Simulation summary

Cd4Hg3Se3Te4 in R3m
functional: PET-OMAD-S (machine-learned potential)
cell volume per atom: 31.7 A^3/atom

UNiP₂ in P4/nmm
functional: PBEsol
remark: without LO-TO splitting
ω_max(Γ): 355 cm⁻¹

CsAlS₂ in R3̄m
functional: MACE-MPA-0 (machine-learned potential)
cell volume per atom: 23.6 A^3/atom

Mg₂Mn₂S₃Se in Cm, uniaxial strain ∥ [001]: +1%
functional: r2SCAN
average electron effective mass: 1.34 m₀

CaMgAl₄ in F4̄3m
functional: HSE06
cell volume per atom: 20.1 A^3/atom

Ta₄CrFe₃ in I4/mmm, 42% unlike-species pairs, I4/mmm ordering
functional: r2SCAN
total magnetic moment per atom: 0.27 μ_B/atom

TaNbBiO₇F in Amm2
functional: HSE06
theoretical energy gap: 1.07 eV

TiAlO₃ in Pnma, under biaxial strain of +4.5% in the (001) plane
functional: PBEsol+DMFT
theoretical energy gap: 0.51 eV